MgCl$_2$ on H-MoTe$_2$ (antiparallel heterobilayer, AbA AcB stacking), stacking listed bottom to top, anions in uppercase, layers strained to a common in-plane lattice constant | r²SCAN+rVV10 (remark: not checked against measurements) | energy measured from that of the AbA BaC registry 51.26 meV per unit cell | perpendicular distance between facing atomic planes of neighbouring layers 3.996 Å | potential step ΔV (upper minus lower vacuum) 82.1 mV
an antiparallel bilayer of PtS2 on H-MoTe2 in AbA CbA stacking, sites lettered from the bottom, anions in capitals, strained to a common lattice | r²SCAN+rVV10 (remark: not checked against measurements) | energy measured from that of the AbA BaC registry 13.22 meV per unit cell | perpendicular distance between facing atomic planes of neighbouring layers 3.240 Å | potential step ΔV (upper minus lower vacuum) -310.7 mV | ω$_{shear}$ (rigid layers) 15.1 cm-1 | interlayer breathing mode of rigid layers 23.6 cm-1 | electron transfer from the bottom layer to the top layer 9.65 ×10¹² cm⁻²
antiparallel bilayer of HfS2 on H-MoTe2 in AbA CbA stacking, stacking listed bottom to top, anions in uppercase, layers strained to a common in-plane lattice constant | HSE06-D3(BJ) on r²SCAN+rVV10 geometries (remark: not checked against measurements; sensitive to the layer spacing, which this method didn't relax) | energy measured from that of the AbA BaC registry -16.14 meV per unit cell
an antiparallel bilayer of SnS2 on H-MoTe2 midway between AbA BaC and AbA CbA stacking, sites lettered from the bottom, anions in capitals, strained to a common lattice | optB86b-vdW (remark: not checked against measurements; rough, as the gap is nearly or fully closed; sensitive to the choice of valence shells) | energy measured from that of the AbA BaC registry 24.97 meV per unit cell | perpendicular distance between facing atomic planes of neighbouring layers 3.290 Å